Calculated properties

Fm-3m Al(100) on P4/nmm AgLaOS(102) / r2SCAN+rVV10 with HSE06 band edges (remark: this method failed a lab check: a barrier's change between two metals on one substrate) / Schottky barrier to the conduction band 0.663 eV / Schottky barrier to the valence band 1.73 eV
hexagonal LaGa2(0001)/orthorhombic BaBr2(001) / r2SCAN+rVV10 with HSE06 band edges (remark: this method failed a lab check: a barrier's change between two metals on one substrate) / Schottky barrier to the conduction band 0.299 eV / Schottky barrier to the valence band 4.89 eV
monoclinic MoO2(10-1)/hexagonal MgTe(10-10) / r2SCAN+rVV10 with HSE06 band edges (remark: this method failed a lab check: a barrier's change between two metals on one substrate) / Schottky barrier to the conduction band 2.41 eV / Schottky barrier to the valence band 0.700 eV
Rh(111) on an Al2O3(100) (β-gallia type) substrate / r2SCAN+rVV10 with HSE06 band edges / Schottky barrier to the conduction band 3.08 eV
IrGe on InAs(110) / r2SCAN with HSE06 band edges (remark: this method failed a lab check: a barrier's change between two contacts on one III–V crystal; this method failed a lab check: a barrier's change between two nitrides or other such compounds on Si or Ge) / Schottky barrier to the conduction band -0.320 eV / Schottky barrier to the valence band 0.569 eV
Fm-3m Co2FeAl(110) on Pnma YScO3(001) / r2SCAN+rVV10 with HSE06 band edges (remark: this method failed a lab check: a barrier's change between two metals on one substrate) / Schottky barrier to the conduction band 3.08 eV / Schottky barrier to the valence band 3.23 eV
Fm-3m Pt(111) on P2/c MgWO4(010) / r2SCAN+rVV10 with HSE06 band edges (remark: this method failed a lab check: a barrier's change between two metals on one substrate) / Schottky barrier to the conduction band 1.39 eV / Schottky barrier to the valence band 3.42 eV
orthorhombic YGe3(021)/orthorhombic MoO3(100) / r2SCAN+rVV10 with HSE06 band edges (remark: this method failed a lab check: a barrier's change between two metals on one substrate) / Schottky barrier to the conduction band 0.261 eV / Schottky barrier to the valence band 2.94 eV
TiN on BeTe(001) / r2SCAN with HSE06 band edges (remark: this method failed a lab check: a barrier's change between two contacts on one III–V crystal; this method failed a lab check: a barrier's change between two nitrides or other such compounds on Si or Ge) / Schottky barrier to the conduction band 1.99 eV / Schottky barrier to the valence band 0.416 eV
cubic LuS(100)/orthorhombic SrSnO3(101), fit 2 / r2SCAN+rVV10 with HSE06 band edges (remark: this method failed a lab check: a barrier's change between two metals on one substrate) / Schottky barrier to the conduction band -0.291 eV / Schottky barrier to the valence band 3.87 eV
Fm-3m TiN(100) on R-3m B6O(10-11) / r2SCAN+rVV10 with HSE06 band edges (remark: this method failed a lab check: a barrier's change between two metals on one substrate) / Schottky barrier to the conduction band 1.61 eV / Schottky barrier to the valence band 1.19 eV
Pmmn Cu3Al(001) on Pna21 MgSiN2(120) / r2SCAN+rVV10 with HSE06 band edges (remark: this method failed a lab check: a barrier's change between two metals on one substrate) / Schottky barrier to the conduction band 3.42 eV / Schottky barrier to the valence band 2.17 eV
Pnma Pt2Ge3(100) on Pmc21 AlGaN2(010) [wurtzite (10-10)] / r2SCAN+rVV10 with HSE06 band edges (remark: this method failed a lab check: a barrier's change between two metals on one substrate) / Schottky barrier to the conduction band 1.98 eV / Schottky barrier to the valence band 2.41 eV
bcc Ta(100)/rhombohedral GeTe(11-20), fit 2 / r2SCAN+rVV10 with HSE06 band edges (remark: this method failed a lab check: a barrier's change between two metals on one substrate) / Schottky barrier to the conduction band 0.890 eV
cubic TiW(110) [bcc (110)]/orthorhombic Zn2SnO4(100) [spinel (110)] / r2SCAN+rVV10 with HSE06 band edges (remark: this method failed a lab check: a barrier's change between two metals on one substrate) / Schottky barrier to the conduction band 0.122 eV / Schottky barrier to the valence band 2.69 eV
Fddd TiSi2(001) on Fm-3m CaS(100) / r2SCAN+rVV10 with HSE06 band edges (remark: this method failed a lab check: a barrier's change between two metals on one substrate) / Schottky barrier to the conduction band 0.947 eV / Schottky barrier to the valence band 2.45 eV
monolayer BiOCl on TiS2 / r2SCAN+rVV10 with HSE06 band edges (remark: this method failed a lab check: a barrier's change between two contacts, against spectra) / Schottky barrier to the conduction band 1.26 eV / Schottky barrier to the valence band 2.28 eV
Gd on BeTe(110) / r2SCAN with HSE06 band edges (remark: this method failed a lab check: a barrier's change between two contacts on one III–V crystal; this method failed a lab check: a barrier's change between two nitrides or other such compounds on Si or Ge; 4f levels left out) / Schottky barrier to the conduction band 0.854 eV / Schottky barrier to the valence band 1.55 eV
1L-InSe/AuAl2(111) / r2SCAN+rVV10 with HSE06 band edges (remark: this method failed a lab check: a barrier's change between two contacts, against spectra) / Schottky barrier to the conduction band 0.224 eV / Schottky barrier to the valence band 2.19 eV
tetragonal PdHg(101)/rhombohedral InF3(01-12), fit 3 / r2SCAN+rVV10 with HSE06 band edges (remark: this method failed a lab check: a barrier's change between two metals on one substrate) / Schottky barrier to the conduction band 1.26 eV / Schottky barrier to the valence band 5.18 eV
Fm-3m Cu(100) on Pm-3m KMgF3(100) / r2SCAN+rVV10 with HSE06 band edges (remark: this method failed a lab check: a barrier's change between two metals on one substrate) / Schottky barrier to the conduction band 4.13 eV / Schottky barrier to the valence band 5.67 eV
tetragonal CoPt(001)/orthorhombic AlGaN2(100) [wurtzite (11-20)] / r2SCAN+rVV10 with HSE06 band edges (remark: this method failed a lab check: a barrier's change between two metals on one substrate) / Schottky barrier to the conduction band 1.88 eV / Schottky barrier to the valence band 2.51 eV
Ta on In2AsP(110) / r2SCAN with HSE06 band edges (remark: this method failed a lab check: a barrier's change between two contacts on one III–V crystal; this method failed a lab check: a barrier's change between two nitrides or other such compounds on Si or Ge) / Schottky barrier to the conduction band 0.128 eV / Schottky barrier to the valence band 0.622 eV
fcc Rh(111)/hexagonal AlN(10-10), fit 2 / r2SCAN+rVV10 with HSE06 band edges (remark: this method failed a lab check: a barrier's change between two metals on one substrate) / Schottky barrier to the conduction band 3.35 eV / Schottky barrier to the valence band 2.30 eV